When Fm-3m LaH2(111) on Fm-3m LiF(100) is calculated with r2SCAN+rVV10 with HSE06 band edges (remark: this method failed a lab check: a barrier's change between two metals on one substrate), the n-type barrier height is 4.61 eV and the p-type barrier height is 7.24 eV.
We ran DFT-r2SCAN on RuB (P-6m2) and found that its average volume per atom is 10 Å³/atom.
When the cubic KCl(100)/monoclinic SrBi2O4(100) heterojunction is calculated with r2SCAN+rVV10 with HSE06 band edges, the valence band step from SrBi2O4 to KCl is -1.81 eV and the conduction band step from SrBi2O4 to KCl is 1.25 eV.
We ran DFT-r2SCAN on a film of Y on ZnS(110) and found that its interface energy E_int is -4.98 J m-2.
We ran DFT-r2SCAN on Mn2OTi4 (Fd-3m) (non-spin-polarized) and found that its average volume per atom is 13 Å³/atom.
We ran DFT-r2SCAN on a film of ZrSi2 on InP(001) and found that its interface energy E_int is -0.108 J m-2.
When Ni2Ta3Th (11-22) (P6/mmm) (non-spin-polarized) is calculated with DFT-r2SCAN, the E_vac − E_F is 3.9 eV.
When AlFeNa2O4 (P4_1) is calculated with r2SCANh, the average volume per atom is 13 Å³/atom.
When cubic Pt(111)/cubic TiRu(111) is calculated with r2SCAN+rVV10, the work of separation (WoS) is 5.51 J m-2, the smallest cross-interface atomic separation is 2.47 Å and the V_CPD is 2.29 eV.
We ran r2SCAN+rVV10 with HSE06 band edges on Fd-3m C(110) on I4/mmm Bi2O2Se(112) and found that its valence band step from Bi2O2Se to C is -0.839 eV and its conduction band step from Bi2O2Se to C is 3.52 eV.
When the cubic K2O(111)/cubic Li2O(111) heterojunction is calculated with r2SCAN+rVV10 with HSE06 band edges, the valence band step from Li2O to K2O is 2.32 eV and the conduction band step from Li2O to K2O is -1.13 eV.
We ran DFT-r2SCAN on Al3NdPt (I4mm) and found that its calculated density is 7.06 g/cm^3, its decomposition energy ΔE_d (compound minus competing phases) is 3 meV atom⁻¹ and its D(E_F) is 0.43 per eV per atom.
When Fm-3m Au(100) on P4/mmm TiAl(110), fit 2 is calculated with r2SCAN+rVV10, the work of separation (WoS) is 3.77 J m-2, the smallest cross-interface atomic separation is 2.70 Å and the V_CPD is 0.962 eV.
We ran r2SCAN+rVV10 with HSE06 band edges on the trigonal MgI2(0001)/tetragonal K2PtCl4(100) heterojunction and found that its valence band step from K2PtCl4 to MgI2 is -1.29 eV and its conduction band step from K2PtCl4 to MgI2 is -0.219 eV.
We ran r2SCAN+rVV10 with HSE06 band edges on P-3m1 SnS2(0001) on P-3m1 ZrS2(0001) and found that its valence band step from ZrS2 to SnS2 is -0.479 eV and its conduction band step from ZrS2 to SnS2 is 0.133 eV.
When the cubic PbTe(100)/trigonal Te(10-10) heterojunction is calculated with r2SCAN+rVV10 with HSE06 band edges, the valence band step from Te to PbTe is 0.0411 eV and the conduction band step from Te to PbTe is 0.0146 eV.
When Al2O3 covered by AuNb is calculated with DFT-r2SCAN (remark: a learned potential made the glass), the metal work function after separation from the dielectric is 4.39 eV and the work of adhesion W_ad for rigid separation is 0.846 J m-2.
We ran r2SCAN+rVV10 on trigonal BeF2(10-11)/cubic ScF3(110) and found that its work of separation (WoS) is 1.14 J m-2, its smallest cross-interface atomic separation is 1.54 Å and its dipole-induced potential shift at the interface is -0.248 eV.
We ran r2SCAN+rVV10 on cubic TaC(100)/hexagonal Ru(0001), lattice match 4 and found that its work of separation (WoS) is 3.52 J m-2, its smallest cross-interface atomic separation is 2.07 Å and its V_CPD is -1.42 eV.
When TaW4 (101) (C2/m) is calculated with DFT-r2SCAN, the surface energy is 3.7 J m-2.
When the cubic BaF2(110)/orthorhombic PdSe2(001) heterojunction is calculated with r2SCAN+rVV10 with HSE06 band edges, the valence band step from PdSe2 to BaF2 is -3.33 eV.
We ran r2SCAN+rVV10 on hexagonal AlN(10-10)/cubic CsPbF3(100) and found that its work of separation (WoS) is 2.08 J m-2, its smallest cross-interface atomic separation is 1.75 Å and its dipole-induced potential shift at the interface is 0.927 eV.
We ran r2SCAN+rVV10 on Mo(110) in contact with Al-terminated LiAlO2(101) and found that its equilibrium interfacial distance d_0 is 1.87 Å.
When hexagonal ScB2(11-20)/orthorhombic AlGaN2(100) [wurtzite (11-20)] is calculated with r2SCAN+rVV10 (remark: this method failed a lab check: work of separation), the work of separation (WoS) is 2.93 J m-2.
When Fm-3m SrF2(110) on Fd-3m Y2Ti2O7(110) is calculated with r2SCAN+rVV10 with HSE06 band edges, the valence band step from Y2Ti2O7 to SrF2 is -2.44 eV and the conduction band step from Y2Ti2O7 to SrF2 is 2.13 eV.
When Be2F8Hf (P4/nnc) is calculated with DFT-r2SCAN, the in-plane strain for the best match to the Ge(001) substrate without symmetry breaking is 0.8 %, the smallest commensurate supercell area on Ge(001) with at most 2% strain is 32 Å², the misfit strain ε on Ge(001) (optimal simple match with symmetry preserved) is 0.8 % and the ε_misfit on Ge(001) (best simple lattice match) is 0.8 %.
When BiHf2O8Y (Fmm2) is calculated with DD-r2SCANH with spin-orbit coupling, the DD-r2SCANH minimum direct gap minus fundamental gap is 0.14 eV.
When cubic MgAl2O4(111)/orthorhombic LaFeO3(110), lattice match 3 is calculated with r2SCAN+rVV10, the work of separation (WoS) is 2.96 J m-2, the smallest cross-interface atomic separation is 1.77 Å and the dipole-induced potential shift at the interface is -0.119 eV.
We ran DFT-HSE06 on TlInO2(OH)2 (Pm) and found that its calculated E_g^dir is 2.15 eV and its calculated band gap with SOC is 2.13 eV.
We ran r2SCAN+rVV10 on cubic LuS(100)/orthorhombic AlInN2(010) [wurtzite (10-10)] and found that its smallest cross-interface atomic separation is 2.14 Å and its dipole-induced potential shift at the interface is -1.53 eV.
We ran DFT-r2SCAN on orthorhombic perovskite strontium metaplumbate and found that its bulk modulus K is 124 GPa.
We ran r2SCAN+rVV10 with HSE06 band edges on the cubic SrO(100)/tetragonal BaO2(001) heterojunction, lattice match 2 and found that its valence band step from BaO2 to SrO is 0.301 eV and its conduction band step from BaO2 to SrO is 1.22 eV.